Computed values

F interstitial at the (111) twin boundary in MnP-type NiSi (preferred segregation site, areal solute density 1/1.14 nm⁻²) was studied in r2SCAN, where its closest F-Ni separation at the solute atom equals 2.49 Å.